[r²SCAN+rVV10] amorphous SiO2 with 4.1 OH per nm², carrying the product of O-H* + Ru(EtCp)(dmpd) → O-Ru(EtCp)* + Hdmpd, reaction Ru(EtCp)* + H2 → RuH(EtCp)* + H* (with that H on an atom that held the fragment), 1.45 nm² of surface per supercell (remark: one patch of a glass that a learned potential made; the precursor's own reaction is doubtful; the reference surface isn't in its lowest form; the reference surface relaxed to a lower form; the slab has a lower form): Bader charge of the reacting O atom at the transition state = -1.47 e, Bader charge of the reacting Ru atom at the transition state = 0.70 e